Calculations on Hg4 Pb2 S3 Se3 (space group P1) with r2SCAN meta-GGA yield a formation energy from the elements of -0.31 eV atom⁻¹.
With PET-OMAD-S (machine-learned potential), we obtain for GaB4As2P2Sb (space group P1) a longitudinal acoustic velocity (polycrystalline average) of 6.935 km/s, a transverse elastic wave velocity in the polycrystal of 4.208 km/s and a θ$_D$ from elastic constants of 562.0 K.
Calculations on L12 CrNi$_3$ with HSE06 hybrid DFT (remark: doubtful: the cell isn't fully relaxed) yield a total magnetic moment per atom of 0.59 μ_B/atom.
Calculations on TiVSi (space group P4/nmm) with DFT (PBEsol) yield an electronic DOS in a window of about ±0.2 eV centered on the Fermi energy of 0.517 states/eV per atom.